First-principles data

Compound; Case; Theory; Remark; Quadrupole coupling C_Q of ⁶⁷Zn [MHz]
amorphous gallium zinc oxide with an atomic Ga:Zn ratio of 1:2; "Zn atom (bonded to 3 O; to 4 O without the defect; 2.84 Å from the defect) at interstitial H (charge -1; as a hydroxyl; nearest metals Zn at 2.5 Å, Zn at 2.6 Å, Ga at 2.7 Å, Zn at 2.7 Å and Ga at 2.7 Å)"; HSE06 on r²SCAN geometries; "such values missed their lab check; a learned potential made the glass; metals trap two of the electrons, and in HSE06 such forms are almost never as stable as charge +1; includes a lasting rearrangement of the glass"; 49.2
amorphous gallium zinc oxide with an atomic Ga:Zn ratio of 1:5; "Zn atom (bonded to 4 O; 2.40 Å from the defect) at interstitial H (charge +1; as a hydroxyl; nearest metals Zn at 2.4 Å, Ga at 2.5 Å, Zn at 2.6 Å, Ga at 2.6 Å and Zn at 2.8 Å)"; HSE06 on r²SCAN geometries; "such values missed their lab check; a learned potential made the glass"; 20.3
amorphous In-Zn oxide (In:Zn = 1:2); "Zn atom (bonded to 4 O; 2.91 Å from the defect) at an O vacancy with one H 3.9 Å away (charge -1; as H on metal; the missing O was bonded to 1 In and 3 Zn; the metals nearest to the vacant site are In at 1.7 Å, Zn at 1.8 Å, In at 2.4 Å, In at 2.5 Å and Zn at 3.2 Å)"; HSE06 on r²SCAN geometries; "such values missed their lab check; a learned potential made the glass; it may ionize in a larger cell; metals trap two of the electrons, and in HSE06 such forms are almost never as stable as charge +1; includes a lasting rearrangement of the glass"; 18.7
amorphous In-Zn oxide (In:Zn = 1:5); Zn atom (bonded to 4 O at 1.92 to 2.03 Å), defect-free, quenched sample 4; HSE06 on r²SCAN geometries; "such values missed their lab check; a learned potential made the glass"; 13.5
amorphous gallium zinc oxide with an atomic Ga:Zn ratio of 1:1; "Zn atom (bonded to 4 O; 3.06 Å from the defect) at interstitial H (charge +1; as a hydroxyl; nearest metals Ga at 2.4 Å, Zn at 2.4 Å, Ga at 3.0 Å, Zn at 3.1 Å and Zn at 3.5 Å)"; HSE06 on r²SCAN geometries; "such values missed their lab check; a learned potential made the glass"; 38.0